Calculated properties

Task: estimate the binary-encounter-Bethe (BEB) theory on Hartree-Fock orbitals with an ωB97M-V threshold result for gaseous Ni(EtCp)(OH) (name: (ethylcyclopentadienyl)(hydroxo)nickel) (remark: not checked against measurements; its ionization threshold is unsure; Hartree-Fock's electronic state may differ from DFT's).
Answer: total electron impact ionisation cross-section at 70 eV 19.0 Å², total electron impact ionisation cross-section at 100 eV 19.0 Å², total electron impact ionisation cross-section at 200 eV 15.9 Å², total electron impact ionisation cross-section at 500 eV 9.81 Å² and total electron impact ionisation cross-section at 1000 eV 6.10 Å²

Q: What does r2SCAN molecular dynamics give for a recoiling As atom in GaAs (F-43m) (bonded to 4 Ga, 144-atom cell at 0 K, kicked along [0.17 -1 0.01], 48° from pointing at a bonded neighbour, on a line that passes 1.6 Å from the Ga atom 4.4 Å ahead, one trajectory after a recoil of 15.7 eV)?
A: The recoil atom kinetic energy after 6.57 fs is 14.75 eV, the recoil atom kinetic energy after 8.39 fs is 14.20 eV, the recoil atom kinetic energy after 12.16 fs is 12.84 eV, the recoil atom kinetic energy after 18.21 fs is 10.64 eV, the recoil atom kinetic energy after 27.2 fs is 8.61 eV and the recoil atom kinetic energy after 39.64 fs is 7.11 eV.

Task: estimate the r2SCAN-D4//PBE0-D3(BJ) result for the gas-phase reaction Zr(OEt)4 + HF → ZrF(OEt)3 + EtOH (remark: not checked against measurements; the saddle lies below the separated products; the reactants first form a complex; the barrier from the reactants' complex may be much higher).
Answer: apparent enthalpy barrier of the single step at 298 K, relative to infinitely separated reactants -53.4 kJ mol⁻¹

Task: estimate the PBEsol ΔSCF on r2SCAN+rVV10 geometries result for a Ge atom (in GeH3; bonded to 3 H, and to 3 Cu of the surface) of reacted GeH4 (split into GeH3 (on Cu) and H (on Cu)) on bare Cu(111) surface (coverage 1.14 per nm²) (remark: not checked against measurements; a 3p hole stands in for the 3d one; other products may be lower).
Answer: ΔEB(Ge 3d5/2) relative to Ge bound to 4 H in GeH4(g), with the adsorbate-free work function φ added to the Fermi-referenced EB -2.59 eV

Task: estimate the RPBE on r2SCAN geometries result for one impact of a neutral 25 eV H atom on Si(100)-(2×1) surface with all dimers doubly occupied by Br (one per dimer atom) (incident along the normal, aimed at a point 0.1 Å from the highest Si atom, on a line that passes 0.77 Å from Br 2.1 Å above the top and 0.10 Å from Si at the top, slab at 0 K, at the moment of the greatest force on the projectile) (remark: not checked against measurements; one trajectory, not a mean).
Answer: system potential energy measured from that of the unperturbed target and the free projectile 17.00 eV

Task: estimate the r2SCAN result for an O atom (neighbours Ga at 1.92 Å (which has 5 O), In at 2.10 Å (3 O), In at 2.25 Å (5 O); 2.56 Å from the defect) at an O vacancy (charge +1; the missing O was bonded to 3 In; nearest metals In at 1.7 Å, In at 2.2 Å, In at 2.3 Å, Ga at 3.1 Å and Zn at 3.4 Å) in a-InGaZnO (In:Ga:Zn = 2:3:1) (remark: a learned potential made the glass; this form is never the stable one in HSE06).
Answer: s-projected atomic spin population (PAW sphere) 0.008 electrons and np↑ − np↓ within the atomic PAW sphere 0.094 electrons

Q: What does r2SCAN molecular dynamics give for a knocked-on silicon atom in ordered Si0.5Ge0.5 (F-43m, No. 216) (bonded to 4 Ge, 144-atom cell at 0 K, kicked about 3° off [111], 3° from pointing at a bonded neighbour, on a line that passes 0.1 Å from the Ge atom 2.4 Å ahead, one trajectory after a recoil of 15.7 eV)?
A: The recoil atom displacement after 412.87 fs is 2.62 Å, the recoil atom displacement after 621.26 fs is 0.29 Å and the recoil atom displacement after 929.3 fs is 1.57 Å.

Q: What does HSE06 ΔSCF on r2SCAN+rVV10 geometries give for a surface O atom (bonded to H and Zr, and to C of the adsorbate; 0.7 Å above the adsorbate-free surface's top heavy atom) beside intact adsorbed hexafluoroacetylacetone (enol) on hydroxylated (-111) surface of monoclinic ZrO2 with 4.5 bridging OH groups per nm² (coverage 0.75 per nm²) (remark: its lab check passed, but had no case like this; at best metastable, as a reacted form is lower; a bond of the surface opens)?
A: The O 1s binding energy (referenced to the vacuum level of the adsorbate-free surface, calibrated to one measured line) is 537.94 eV and the oxygen 1s core-electron binding energy shift (ΔCEBE) from the same level in the substrate is 3.30 eV.